Calculated properties

- C5H12O4 (I-4), at 2 GPa: rVV10 orientationally averaged effective hole mass (harmonic average) 2.448 mₑ
- C2H4N2O2 (P21/c), at 3 GPa: DFT (LDA) orientationally averaged effective hole mass (harmonic average) 2.433 mₑ
- CaIn2Po4 (I422, tetragonal): TASK orientationally averaged effective hole mass (harmonic average) 0.222 mₑ
- SrTlO6I (P312, trigonal): DFT-r2SCAN (remark: doubtful: two programs disagree under PBEsol) orientationally averaged effective hole mass (harmonic average) 5.711 mₑ
- CsBe4As3 (P4/mmm, tetragonal), -3% uniaxial strain along [001]: DFT-PBEsol orientationally averaged effective hole mass (harmonic average) 0.238 mₑ, ΔE vs. the undeformed cell 3.633 meV atom⁻¹, σ_uniaxial (tensile > 0) -2.092 GPa
- ordered Mg0.25Cd0.5Hg0.25S (I-42m, tetragonal), +0.8% uniaxial strain along [100]: DFT (LDA) orientationally averaged effective hole mass (harmonic average) 0.350 mₑ, ΔE vs. the undeformed cell 0.137 meV atom⁻¹, σ_uniaxial (tensile > 0) 0.236 GPa
- SrCu2O2 (I41/amd, tetragonal), +0.75% uniaxial strain along [110]: DFT-PBEsol orientationally averaged effective hole mass (harmonic average) 0.690 mₑ, ΔE vs. the undeformed cell 0.112 meV atom⁻¹, σ_uniaxial (tensile > 0) 0.434 GPa
- K2Li2TiSe4 (C222, orthorhombic): DFT-PBEsol orientationally averaged effective hole mass (harmonic average) 0.801 mₑ, optical transition energy (median) 4.925 eV
- BaSbAsO6 (P-31m, trigonal): DFT-r2SCAN (remark: doubtful: two programs disagree under PBEsol) orientationally averaged effective hole mass (harmonic average) 3.702 mₑ
- Al5GaN5As (P1): r2SCAN+D3(BJ)-ATM orientationally averaged effective hole mass (harmonic average) 0.756 mₑ
- Cu2ZnSiS4 (Pmn21): DFT-r2SCAN orientationally averaged effective hole mass (harmonic average) 0.811 mₑ
- KCuPS4 (I-4): DFT-r2SCAN (remark: doubtful) orientationally averaged effective hole mass (harmonic average) 1.067 mₑ
- Au2SiO3 (P21/m, monoclinic): DFT (LDA) (remark: doubtful) orientationally averaged effective hole mass (harmonic average) 1.289 mₑ
- beta-KrF2 (P42/mnm), at 2 GPa: r2SCAN+rVV10 orientationally averaged effective hole mass (harmonic average) 1.777 mₑ
- ScHfTaO6 (P-31c): LDA+U orientationally averaged effective hole mass (harmonic average) 1.127 mₑ
- orthorhombic ZnSiN2 (Pna21), +1.5% shear strain between [001] and [100]: DFT-PBEsol orientationally averaged effective hole mass (harmonic average) 1.186 mₑ, ΔE vs. the undeformed cell 0.685 meV atom⁻¹, shear stress σs 1.423 GPa